Within HSE06, RbYCr2O6 [P4/mmm] (spins alternating (110) planes) is found to have a magnetic moment of 0.00 μB/atom.

Within PBE, MnS (manganese sulfide) [I-4m2, no. 119] ((001) biaxial strain, ε = -2.25%) is found to have a magnetic moment of 0.00 μB/atom.

Rb2MgCoF6 (rubidium magnesium cobalt fluoride) [P4/mmm, no. 123] was studied in PBE+U, where its magnetic moment equals 0.00 μB/atom.

Within PBE+D2, the Ti-Mn-Fe compound Ti2MnFe [P4/mmm, no. 123] ((001) biaxial strain, ε = +2.25%) is found to have a magnetic moment of 0.15 μB/atom.